Within DFT (r2SCAN), tetragonal Pd$_{3}$RhLa$_{2}$P$_{4}$ (P$\bar{4}$m2, No. 115) is found to have an interband ε2 (3 eV) of 12 and an interband ε2 (5 eV) of 7.7.
orthorhombic Ru$_{5}$Ta$_{6}$Ti (Cmmm, No. 65) was studied in DFT (r2SCAN), where its interband ε2 (0.5 eV) equals 82, its interband ε2 (0.75 eV) equals 60, its interband ε2 (1 eV) equals 49, its interband ε2 (1.25 eV) equals 43, its interband ε2 (1.5 eV) equals 38 and its interband ε2 (2 eV) equals 29.
Within DFT (r2SCAN), rhombohedral SnAl$_{3}$Sr$_{2}$ (R$\bar{3}$m, No. 166) is found to have an interband ε2 (3 eV) of 13 and an interband ε2 (5 eV) of 5.5.
Within DFT (r2SCAN), monoclinic MgCu$_{2}$K$_{2}$Se$_{4}$ (C2/m, No. 12) is found to have an interband ε2 (0.5 eV) of 17, an interband ε2 (0.75 eV) of 4.7, an interband ε2 (1 eV) of 2.7, an interband ε2 (1.25 eV) of 1.8, an interband ε2 (1.5 eV) of 1.7 and an interband ε2 (2 eV) of 0.70.